Calculated properties

magnesium tin iron fluoride (MgSnFeF₆) (C2), (100) slab, slab thickness = 10.5 Å by HSE12s → EA 1.9 eV
Ag₂Zn₂TeO₆ (C2/m), (010) slab, slab thickness = 4.6 Å by PBEsol → EA 4.3 eV
francium magnesium fluoride (Fr₂MgF₄) (I4/mmm), (100) slab, slab thickness = 6.3 Å by HSE06 → EA 1.5 eV
HfSSe, neutral hafnium vacancy defect (next to 2 S and 4 Se) in a sheet, cell size N_atoms = 36 by LDA → EA 5.3 eV